First-principles data

TlMgRhI6 (No. 149) was studied in PET-MAD-S 1.6 (machine-learned potential), where its elastic constant C44 equals 6.16 GPa, its Poisson's ratio (Hill average) equals 0.300, its longitudinal speed of sound in a polycrystal equals 2.057 km/s, its transverse speed of sound in a polycrystal equals 1.100 km/s and its elastic Debye temperature equals 107.8 K.
Nb3RuMo4 (P4/mmm) was studied in MACE-MPA-0 (machine-learned potential), where its elastic constant C44 equals 50.83 GPa, its Poisson's ratio (Hill average) equals 0.385, its longitudinal speed of sound in a polycrystal equals 6.069 km/s, its transverse speed of sound in a polycrystal equals 2.628 km/s and its elastic Debye temperature equals 348.4 K.
Au3Hg2In3Te8 (No. 81) was studied in DFT (PBEsol), where its elastic constant C44 equals 21.35 GPa, its Poisson's ratio (Hill average) equals 0.358, its longitudinal speed of sound in a polycrystal equals 3.033 km/s, its transverse speed of sound in a polycrystal equals 1.425 km/s and its elastic Debye temperature equals 148.7 K.
FrAu3S2 (No. 164) was studied in PET-MAD-S 1.6 (machine-learned potential), where its elastic constant C44 equals 6.89 GPa, its Poisson's ratio (Hill average) equals 0.286, its longitudinal speed of sound in a polycrystal equals 1.549 km/s, its transverse speed of sound in a polycrystal equals 0.849 km/s and its elastic Debye temperature equals 89.76 K.